According to r2SCAN ΔSCF on r2SCAN+rVV10 geometries, a C atom (bonded to 3 H and C; one of 3 alike) of gaseous tert-butanethiol (tBuSH) (free gas-phase molecule) has a core-level C 1s binding energy (from the vacuum level, calibrated to one measured line) of 290.59 eV, a core-level C 1s binding-energy shift (relative to C bonded to 4 H in gaseous CH4) of -0.25 eV, an initial-state part of the C 1s shift (relative to C bonded to 4 H in gaseous CH4) of 0.48 eV and a final-state (screening) part of the C 1s shift (relative to C bonded to 4 H in gaseous CH4) of -0.73 eV.